DFT results

Compound; Space group; System; Theory; Remark; Result
Sc-doped zinc-blende GaN (25% of cations replaced); -; stress-free, one quasi-random Ga36Sc12N48 cell; HSE06 on r²SCAN+rVV10 geometries; not checked against measurements; "valence band offset relative to the wurtzite phase (anion-aligned) -0.14 eV; CBM relative to wurtzite CBM (aligned at the anions) -0.20 eV"
AlAs; -; F incorporated on the As sublattice (F_As); r²SCAN with HSE06 band edges; -; "zero-phonon transition energy for electron capture by the q = +2 defect 1.18 eV; Franck-Condon shift dFC for capture of an electron by a center of charge +2 0.40 eV; ⟨ħω⟩ (e⁻ capture, initial q = +2) 22 meV; lower limit on the Huang–Rhys factor for electron capture by a center of charge +2 18.4; classical NMP barrier (e⁻ capture, initial charge state +2) 0.38 eV; 300 K emission peak width (FWHM) for capture of a CBM electron by the +2 charge state 0.35 eV"
monoclinic ZrO₂; -; Re incorporated on the Zr sublattice (Re_Zr), net spin 3 μB at charge 0 and 2 μB at charge -1; r²SCAN; "the host also self-traps holes; such energies were too low in their lab check"; vertical emission energy for radiative hole capture at charge state -1 3.20 eV
Cu2O(100) with 5.6 bridging OH per nm² (a model of copper's native oxide); -; "reaction C4H12NOSi* + H* → C4H13NOSi at a full inhibitor layer of bis(dimethylamino)dimethylsilane (bound by SiMe2(NMe2)2 + H* → SiC4H12N* + C2H7N; 1.4 per nm²), 1.43 nm² cell"; HSE06-D3(BJ)//r²SCAN+rVV10; r2SCAN+rVV10 missed its lab check on layers' densities and losses; reaction energy with products adsorbed 2.49 eV
bare W(110); -; "MoCl5 adsorbed on a full inhibitor layer of hexanethiol (bound by HexSH → C6H13S* + ½ H2; 6.1 per nm²), less one molecule per cell,, 1.48 nm² cell, gas at 10 Pa"; transition-state theory on optB88-vdW//r²SCAN+rVV10; "not checked against measurements; each molecule is taken to wait as the bound ion; it binds more strongly between the inhibitors; the adsorbed precursor is ionized, so this holds only at about one per cell; the reference layer relaxed to a lower form; with estimated vibrations"; lg θeq for molecular adsorption at 400 °C, with no reactions considered -0.5
acac adsorbed on Sc/Si-terminated ScSi(010) (axes c < a < b); -; acac: acetylacetonate; rev-vdW-DF2; "this method missed its lab check; the program warned about an electronic state"; formation energy E_f with respect to gaseous CH₄, H₂O and H₂ 2.17 eV
PdSe; P4₂/m, tetragonal; r2SCAN structure; r²SCAN + SOC + Boltzmann transport with a constant mean free path; "not checked against measurements; its Fermi surface is small, so slight doping could change this greatly; it has a gap, or nearly one, in some functional, so may be no metal"; "transverse Lorentz-force magnetoresistance Δρ/ρ (mean over three axes, B × MFP = 100 T nm) 1.9 %; transverse Lorentz-force magnetoresistance Δρ/ρ (mean over three axes, B × MFP = 1000 T nm) 140 %; longitudinal orbital magnetoresistance Δρ/ρ at Bℓ = 100 T nm, averaged over three axes 0.15 %; longitudinal orbital magnetoresistance Δρ/ρ at Bℓ = 1000 T nm, averaged over three axes 3.7 %"
antipolar orthorhombic Pbca Hf₀.₅Zr₀.₅O₂ with a calcium cation fraction of 3.12% and a compensating oxygen-vacancy concentration of 1.56% of O sites; -; clamped to the polar phase's (111) plane at 0% biaxial strain, in its own lowest orientation, one quasi-random Zr16Hf15CaO63 cell; DFT-LDA; not checked against measurements; "shortest pseudocubic lattice parameter 4.985 Å; middle pseudocubic lattice parameter 5.038 Å; largest of the three pseudocubic cell lengths 5.203 Å"
LaPdP; P6₃/mmc, hexagonal; r2SCAN structure; HSE; -; "(ρ₀λ)_a, constant mean free path 68.0 ×10⁻¹⁶ Ω m²; ρ₀λ product along c (constant mean free path approximation) 202 ×10⁻¹⁶ Ω m²; resistivity-mean free path product ρλ in the constant-λ approximation (from the orientationally averaged conductivity) 87.3 ×10⁻¹⁶ Ω m²"
amorphous Ga-Zn oxide (Ga:Zn = 1:5); -; "O atom (bonded to 4 Zn; 2.85 Å from the defect) at interstitial H (charge +1; as a hydroxyl; nearest metals Ga at 2.3 Å, Zn at 2.6 Å, Ga at 2.7 Å, Zn at 2.9 Å and Zn at 3.1 Å)"; r²SCAN; "such values missed their lab check; a learned potential made the glass; the sign means little, as η is near 1"; "electric quadrupole coupling constant C_Q of the O-17 nucleus 1.82 MHz; asymmetry parameter η of the electric field gradient tensor 0.96"
O at the Σ5 (001) twist grain boundary in bcc Mo; -; one solute atom per 0.99 nm²; RPBE; only its sign in r2SCAN was checked against measurements; solute-induced change in the work of separation per solute atom in the Rice-Wang model, lowest-energy site on either fracture surface (negative = embrittling) -1.40 eV
Ge(001)-(2×1) surface terminated with hydrogen except at the reaction site; -; band of the symmetric Si-H stretch of SiH3 bonded to Ge (2 modes per cell) at the reacting site after the step Si2H6(g) → SiH3* + SiH3* (at the two atoms of one dimer (bare Ge and bare Ge)), 2.6 nm² cell; GGA-PBEsol; the product may have lower forms; intensity-weighted band centre (harmonic) 2126 cm^-1
gas-phase reaction NbBr5 → NbBr4 + Br; -; -; ωB97M-V//PBE0-D3(BJ); "not checked against measurements; unsure, as CCSD(T) disagrees"; molar enthalpy of reaction at 298 K 180.8 kJ/mol
InGaZnO₄; P2/m, monoclinic; Se incorporated on the O sublattice (Se_O), with its cations ordered, on the O site with 2 Ga + 2 Zn neighbours at a mean 2.03 Å, net spin 1 μB at charge +1 and 0 μB at charge 0, in a metastable form at charge 0; HISS; "one charge is never the lowest (negative U); such barriers missed their lab check, and real ones can be far lower"; "classical electron capture barrier at charge +1 from the configuration coordinate diagram 0.55 eV; Eb (Marcus), electron capture, q = +1 0.67 eV; classical barrier to hole trapping by the defect in charge state 0, from configuration-coordinate curves 0.26 eV; Marcus-theory energy barrier to hole capture, initial charge 0 0.17 eV"
the Cu vacancy on fcc Cu(331); -; ideal cut; PBEsol + transition-state theory with r²SCAN vibrations; the same calculation in r2SCAN missed its lab check on pure metals' adatoms; "log10 of the surface-defect hopping diffusivity in cm²/s at 300 °C, parallel to [-110] -8.0; base-10 logarithm of the surface mass-transport coefficient δD in cm³ s⁻¹ in the [-110] direction at 100 °C -23.1; base-10 logarithm of the surface mass-transport coefficient δD in cm³ s⁻¹ in the [-110] direction at 300 °C -18.7; base-10 logarithm of the surface mass-transport coefficient δD in cm³ s⁻¹ in the [-110] direction at 400 °C -17.4"
gas-phase reaction TeMe(vinyl) → TeMe + vinyl; -; -; a collision-limit estimate on CCSD(T)//PBE0-D3(BJ); "not checked against measurements; spin-orbit coupling is treated only roughly"; "log10 of the upper-bound first-order rate constant (s⁻¹) in the high-pressure limit at 200 °C -10.2; log10 of the upper-bound first-order rate constant (s⁻¹) in the high-pressure limit at 300 °C -5.2; log10 of the upper-bound first-order rate constant (s⁻¹) in the high-pressure limit at 400 °C -1.7"
gaseous AlMe2Ph; -; name: dimethyl(phenyl)aluminium; ωB97X-D3(BJ); -; "distance from central Al to ligand C 1.954 Å; minimum C-Al-C angle 118 degrees; widest angle at aluminum between two Al–C bonds 124 degrees"
gas-phase dissociative electron attachment e⁻ + Al(EtCp)Me → Al(EtCp) + CH3⁻; -; -; B2GP-PLYP-D3(BJ)//ωB97X-D3(BJ); not checked against measurements; Eth (thermochemical, 0 K) 1.06 eV
reaction C₂HF₃(g) + e⁻ → C₂F₃⁺(g) + H(g) + 2e⁻; -; parent molecule: trifluoroethylene; CCSD(T)//ωB97X-D3(BJ); a ground state's spin is unsure; Eth (thermochemical, 0 K) 15.13 eV
wurtzite AlN co-doped with Zn (8.33% of cation sites) and Zr (8.33% of cation sites); -; (0001) film at +2% biaxial strain, one quasi-random Al40Zn4Zr4N48 cell; r²SCAN+rVV10; not checked against measurements; "lattice parameter a 3.228 Å; unit-cell dimension along the c axis 4.936 Å"
α-quartz SiO2(0001) with 9.7 geminal silanols per nm²; -; etch step (*O)2SiF2 + NH3(g) → (*O)SiF2(NH2) + *OH (NH3 breaking the Si-O back bond), 1.44 nm² cell; transition-state theory on HSE06-D3(BJ)//r²SCAN+rVV10 with a CCSD(T) cluster correction; "r2SCAN+rVV10 missed its lab check on barriers; a higher saddle may lie on the way"; "log10 of the elementary-step rate per free surface site in s⁻¹ from the gas at p = 1 Torr and T = 250 °C -10.1; log10 of the elementary-step rate per free surface site in s⁻¹ from the gas at p = 1 Torr and T = 600 °C -5.5; common logarithm of the rate coefficient in s⁻¹ for crossing the barrier from the adsorbed state at 25 °C -20.4; common logarithm of the rate coefficient in s⁻¹ for crossing the barrier from the adsorbed state at 250 °C -7.0; common logarithm of the rate coefficient in s⁻¹ for crossing the barrier from the adsorbed state at 600 °C 0.1"
amorphous In-Ga-Zn-O (In:Ga:Zn = 10:1:1); -; "O atom (bonded to 3 In; to 4 In without the defect; 2.93 Å from the defect) at an O vacancy holding one H (charge +1; as H on metal; the missing O was bonded to 3 In; nearest metals In at 2.0 Å, In at 2.3 Å, In at 2.4 Å, In at 3.1 Å and In at 3.6 Å)"; HSE06 on r²SCAN geometries; "such values missed their lab check; a learned potential made the glass"; electric quadrupole coupling constant C_Q of the O-17 nucleus 2.83 MHz
reaction Mo((CH3)3CNH2)((CH3)3CN)N* → Mo((CH3)3CN)N* + (CH3)3CNH2* on Mo/N-terminated β-Mo2N(001); -; -; rev-vdW-DF2; -; "Mo-N bond length in the transition state (breaking bond) 3.12 Å; ν‡ (magnitude of the imaginary frequency, fixed slab) 549 cm^-1; Bader charge on the adsorbate in the transition state (net) -0.90 e; zero-point energy contribution to the forward activation barrier -0.07 eV"
activated complex in the gas-phase protolytic reaction between MoCl₅ and N₂H₄ that yields Mo(NH₂NH)Cl₄ and HCl; -; doublet path; ωB97X-D3(BJ); -; "imaginary frequency ν‡ (absolute value) 1135 cm^-1; sum of Hirshfeld charges on the atoms of the first reactant -0.35 e; net spin population (α − β) on the first reactant moiety 1.04"